Computed values

orthorhombic barium disilicide (No. 62) (+1.5% uniaxial strain along [001], other dimensions held) was studied in r2SCAN meta-GGA, where its mean distance to the closest neighbouring atom equals 2.739 Å, its shortest Si–neighbor distance in the first coordination shell equals 2.389 Å and its distance from Si to its farthest first-shell neighbor equals 2.416 Å.
TiV2MoO6 (R3) (-1.2% biaxial strain in the (11-20) plane) was studied in r2SCAN meta-GGA (remark: doubtful: the cells may be in different spin or electronic states, so their differences needn't come from the stated change), where its mean distance to the closest neighbouring atom equals 1.961 Å, its shortest Ti–neighbor distance in the first coordination shell equals 1.886 Å and its distance from Ti to its farthest first-shell neighbor equals 2.078 Å.
Within r2SCAN meta-GGA, orthorhombic K$_2$PdSe$_2$ (No. 36) (on the lattice of K2PdS2) is found to have a mean distance to the closest neighbouring atom of 2.734 Å and an average distance from the Se site to its 2 nearest neighbors of 2.458 Å.
Within r2SCAN meta-GGA, Cu2Si (Fm-3m) (on the lattice of Cu2Ge) is found to have a mean distance to the closest neighbouring atom of 2.434 Å and an average distance from the Si site to its 8 nearest neighbors of 2.434 Å.
tetragonal NaYW$_2$O$_8$ (No. 82) (on the lattice of NaBiW2O8) was studied in HSE06 hybrid DFT, where its mean distance to the closest neighbouring atom equals 1.898 Å and its average distance from the Y site to its 8 nearest neighbors equals 2.426 Å.
Ti6ZnSn (Pm-3) (on the lattice of Ti6ZnGa) was studied in r2SCAN meta-GGA, where its mean distance to the closest neighbouring atom equals 2.542 Å and its average distance from the Sn site to its 12 nearest neighbors equals 2.836 Å.
ζ′-Au$_5$Sn (+1.5% uniaxial strain along [0001], other dimensions held) was studied in r2SCAN meta-GGA, where its mean distance to the closest neighbouring atom equals 2.939 Å, its shortest Sn–neighbor distance in the first coordination shell equals 2.962 Å and its distance from Sn to its farthest first-shell neighbor equals 3.000 Å.
Within r2SCAN meta-GGA, monoclinic Rb$_2$Ag$_2$ThO$_4$ (No. 12) (on the lattice of Rb2Na2ThO4) is found to have a mean distance to the closest neighbouring atom of 2.338 Å and an average distance from the Ag site to its 4 nearest neighbors of 2.470 Å.
Within r2SCAN meta-GGA, orthorhombic MgCd$_2$Se$_2$Te (No. 36) (on the lattice of MgZn2Se2Te) (remark: doubtful: two programs disagree under PBEsol) is found to have a mean distance to the closest neighbouring atom of 2.524 Å and an average distance from the Cd site to its 4 nearest neighbors of 2.622 Å.
Within r2SCAN meta-GGA, tetragonal dizirconium silicide (No. 140) (+1.6% biaxial strain in the (001) plane, other dimensions held) is found to have a mean distance to the closest neighbouring atom of 2.791 Å, a shortest Si–neighbor distance in the first coordination shell of 2.649 Å and a distance from Si to its farthest first-shell neighbor of 2.862 Å.
Within r2SCAN meta-GGA, orthorhombic Zn$_2$VN$_3$ (No. 36) (on the lattice of Zn2TaN3) is found to have a mean distance to the closest neighbouring atom of 1.908 Å and an average distance from the V site to its 4 nearest neighbors of 1.849 Å.
tetragonal HfTiMoCu (No. 99) (on the lattice of HfTiMoPd) was studied in r2SCAN meta-GGA, where its mean distance to the closest neighbouring atom equals 2.761 Å and its average distance from the Cu site to its 14 nearest neighbors equals 3.000 Å.
cubic La$_6$Al$_2$O (No. 225) (+1.5% uniaxial strain along [110], other dimensions held) was studied in r2SCAN meta-GGA, where its mean distance to the closest neighbouring atom equals 2.750 Å, its shortest Al–neighbor distance in the first coordination shell equals 3.577 Å and its distance from Al to its farthest first-shell neighbor equals 3.631 Å.
CsMg2Cd2P3 (P4mm) (on the lattice of CsMg2Cd2As3) was studied in r2SCAN meta-GGA, where its mean distance to the closest neighbouring atom equals 2.787 Å and its d$_{avg}$ (P site to first-shell neighbours) equals 2.697 Å.
Within r2SCAN meta-GGA, orthorhombic Mo$_2$Ru$_2$CoIrSi$_6$ (No. 42) (+3.6% shear strain between [010] and [001]) is found to have a mean distance to the closest neighbouring atom of 2.384 Å, a shortest Ir–neighbor distance in the first coordination shell of 2.461 Å and a distance from Ir to its farthest first-shell neighbor of 2.527 Å.
Within r2SCAN+D3(BJ), monoclinic NbCdI$_4$ (No. 12) (on the lattice of VCdI4) (remark: doubtful: the cells may be in different spin or electronic states, so their differences needn't come from the stated change) is found to have a mean distance to the closest neighbouring atom of 2.859 Å and an average distance from the Nb site to its 6 nearest neighbors of 2.865 Å.